{"formula": "Ru65P35 in the amorphous state", "case": "rapidly cooled from the melt, vibrations excluded", "xc": "LDA + Kubo-Greenwood on PBEsol geometries", "remark": "the same calculation in r2SCAN missed its lab check on glasses; a learned potential made the glass", "residual resistivity [μΩ·cm]": 199}
{"formula": "cubic Mo3 Si1", "sg": "Pm-3n", "case": "randomly placed Si vacancies, Si-site fraction 25%, overall site fraction 6.2/100, no phonons, direction-averaged", "xc": "LDA + Kubo-Greenwood on PBEsol geometries", "remark": "not checked against measurements; the extrapolation to zero broadening is over 20% unsure", "residual resistivity ρ_0 [μΩ·cm]": 44.7, "specific residual resistivity of the defects ρ_0/c [μΩ cm per % of sites]": 7.2}
{"formula": "cubic Al1 Ru1", "sg": "Pm-3m", "case": "randomly placed Al vacancies, Al-site fraction 6%, overall site fraction 2.8/100, no phonons, direction-averaged", "xc": "LDA + Kubo-Greenwood on PBEsol geometries", "remark": "not checked against measurements; run without spin, though such a defect may be magnetic", "residual resistivity ρ_0 [μΩ·cm]": 16.6, "specific residual resistivity of the defects ρ_0/c [μΩ cm per % of sites]": 5.9}
{"formula": "cubic Cu", "sg": "Fm-3m", "case": "randomly placed interstitial C atoms, defect-to-lattice-site ratio 2.9:100, frozen ions, orientationally averaged", "xc": "PBEsol + Kubo-Greenwood", "remark": "not checked against measurements", "residual resistivity ρ_0 [μΩ·cm]": 21.4, "specific residual resistivity of the defects ρ_0/c [μΩ cm per % of sites]": 7.4}